Simulation summary

F4H3NO2 (space group P1)
functional: BSE on r²SCAN
nitrogen K-edge XANES linear dichroic signal: 23.286 Mb
E_CBM − E_peak for the first N K-edge XANES peak (BSE): 9.6 eV

F6H3N (space group P1)
functional: BSE on r²SCAN
nitrogen K-edge XANES linear dichroic signal: 19.109 Mb
E_CBM − E_peak for the first N K-edge XANES peak (BSE): 9.3 eV

F5H4NO (space group Fmm2)
functional: BSE on r²SCAN
nitrogen K-edge XANES linear dichroic signal: 26.323 Mb
E_CBM − E_peak for the first N K-edge XANES peak (BSE): 8.6 eV

tetragonal BrH4N
functional: BSE on r²SCAN
nitrogen K-edge XANES linear dichroic signal: 1.155 Mb
E_CBM − E_peak for the first N K-edge XANES peak (BSE): 1.0 eV

F6HN (space group I-4m2)
functional: BSE on r²SCAN
nitrogen K-edge XANES linear dichroic signal: 1.812 Mb
E_CBM − E_peak for the first N K-edge XANES peak (BSE): 7.7 eV